Computed values

DFT (r2SCAN) run on Mo substituting for Ti at the (113) twin boundary in C54 TiSi2, 1.4 solute atoms per nm², with a the shortest axis and c the longest (remark: the solute's site lies off the boundary plane) finished: minimum Mo-Si distance = 2.46 Å, Bader charge of the Mo solute = 0.07 e, increase in normal expansion over the pure, solute-free grain boundary = 0.01 Å